Computed values

Y3ZnAl2 [P-3m1] / GGA-PBEsol / lowest optical phonon at the zone centre (negative if imaginary): 64.13 cm⁻¹
BaCuGa3 [I4mm] / PET-OMat-S (machine-learned potential) / lowest optical phonon at the zone centre (negative if imaginary): 70.97 cm⁻¹
Ti2TaNi [P4/mmm] / GGA-PBEsol (remark: doubtful: it relaxed to a cell whose proportions differ from the given one's by over 8%) / lowest optical phonon at the zone centre (negative if imaginary): 119.2 cm⁻¹
CaAgF3 [R3c] / SevenNet-l3i5 (machine-learned potential) / lowest optical phonon at the zone centre (negative if imaginary): 50.07 cm⁻¹
HfTi2Te6 [P-31m] / rVV10 / lowest optical phonon at the zone centre (negative if imaginary): 64.67 cm⁻¹
Pd2AgCuIn [R3m] / PET-OMAD-S (machine-learned potential) / lowest optical phonon at the zone centre (negative if imaginary): 55.81 cm⁻¹
ScTa2Ga4 [I4/mmm] / MACE-MPA-0 (machine-learned potential) / lowest optical phonon at the zone centre (negative if imaginary): 49.25 cm⁻¹
Pt2NiAgAl6 [P3m1] / GGA-PBEsol / lowest optical phonon at the zone centre (negative if imaginary): 69.99 cm⁻¹